Calculated properties

crystal  case  functional  remark  result
non-crystalline AlOF  ligand transfer F* + HCOOH → HCOO* + HF, which hands HCOO to a top Al atom (originally bonded to 4 F and 2 O), 1.39 nm² slab cell  rev-vdW-DF2//r2SCAN+rVV10  not checked against measurements; one site of one small amorphous model; the starting site has a lower form  reaction energy (from the separated reactants to the separated products, in the surface's lowest form found) -0.36 eV
loss of one H atom from adsorbed CH3OH to the Ir(111) surface, leaving CH3O* and H*, at a CO precoverage of 7.8 per nm²  slab cell with a surface area of 1.03 nm²  r2SCAN+rVV10//rev-vdW-DF2  not checked against measurements; the layer rearranges into a higher form than its reference, and a lower one may exist  reaction energy (each species adsorbed separately) 0.18 eV
CH3N* → CH2N* + H* on D0₂₃-ZrAl3(110), Al-terminated  -  r2SCAN+rVV10//rev-vdW-DF2  not checked against measurements  reaction energy (each species adsorbed separately) 0.26 eV
elementary step PtO(cod)(ads) → PtO(ads) + cod(ads) on Pt(111)  cod: 1,5-cyclooctadiene  r2SCAN+rVV10//rev-vdW-DF2  this method puts whole depositions too far uphill  reaction energy (each species adsorbed separately) 0.58 eV
surface reaction cyclo[CH(SiI3)CHCHCHCH](ads) → cyclo[CH(SiI2)CHCHCHCH](ads) + I(ads) on CoSi2(110) with mixed Co/Si termination  -  RPBE//rev-vdW-DF2  not checked against measurements  reaction energy (each species adsorbed separately) -0.94 eV
the reaction HI* → H* + I* on Mo(321) precovered with 6.3 I per nm²  1.11 nm² cell  r2SCAN+rVV10//rev-vdW-DF2  not checked against measurements; an adsorbed state may be short-lived  reaction energy (each species adsorbed separately) -2.04 eV
BH3* → BH2* + H* on Ru(10-15) with 2.4 Me-amd per nm²  1.69 nm² cell, Me-amd: N,N'-dimethylacetamidinate  optB88-vdW//rev-vdW-DF2  not checked against measurements  reaction energy (each species adsorbed separately) -0.21 eV
Si0.5Ge0.5(100)-(2×1), with one H on each dimer atom  etch step F2(g) → F (on a further Si) + F (on its neighbour Si), with the surface's Si-Si and Ge-Si parted (the first reaction of F2 near the Ge-Si back bond of (*Si)2(*SiH)GeH), near the site: one Si atom starts bonded to Si at 2.36, Si at 2.36, Si at 2.39, Ge at 2.41 Å, 1.22 nm² cell  r2SCAN+rVV10  not checked against measurements; one random arrangement of the alloy  reaction energy (from the separated reactants to the product) -5.34 eV